DFT results

Formula; Space group; System; Functional; Remark; Result
Mn3Ir; Pm-3m; (111) slab, 8.2 Å thick film; PBEsol+DMFT; -; "largest persistent d-electron local moment in the paramagnet 1.053 μ_B; largest instantaneous d-shell moment m_inst 2.403 μ_B; quasiparticle mass renormalization 1.897"
CrCo5Ga4; P4/mmm; (101) slab, 8.3 Å thick film; PBEsol+DMFT; -; "largest persistent d-electron local moment in the paramagnet 2.302 μ_B; largest instantaneous d-shell moment m_inst 2.947 μ_B"
NbNi8; I4/mmm; -; PBEsol+DMFT; -; "largest persistent d-electron local moment in the paramagnet 0.169 μ_B; largest instantaneous d-shell moment m_inst 1.734 μ_B; quasiparticle mass renormalization 1.742"
HfMnIr2; Pmmm; neutral Hf-on-Ir antisite (site 2 of 2), 32-atom cell; PBEsol+DMFT; -; "largest persistent d-electron local moment in the paramagnet 3.570 μ_B; largest instantaneous d-shell moment m_inst 3.729 μ_B"
δ-tungsten mononitride; P-6m2; Co_W, 1 out of 18; PBEsol+DMFT; -; "largest persistent d-electron local moment in the paramagnet 0.235 μ_B; largest instantaneous d-shell moment m_inst 1.352 μ_B"
MnFe5PdNi3; P4mm; Mo_Fe (site 2 of 5), 20% Mo doping; PBEsol+DMFT; -; "largest persistent d-electron local moment in the paramagnet 3.143 μ_B; largest instantaneous d-shell moment m_inst 3.428 μ_B"
Co2Al3; I4/mmm; neutral Al vacancy (next to 9 Al and 5 Co), 25-atom cell; PBEsol+DMFT; -; "largest persistent d-electron local moment in the paramagnet 0.276 μ_B; largest instantaneous d-shell moment m_inst 1.349 μ_B"
K2Mn3S4; P2/c; Vac_Mn⁰ (site 2 of 2), 36-atom simulation cell; PBEsol+DMFT; not the ground state; "largest persistent d-electron local moment in the paramagnet 4.674 μ_B; largest instantaneous d-shell moment m_inst 4.712 μ_B"